Computed values

lone W atom adsorbed on Al(111) with both in-plane lattice constants expanded by 1.5% by r²SCAN+rVV10 → energy change when the adatom swaps with a surface atom -2.675 eV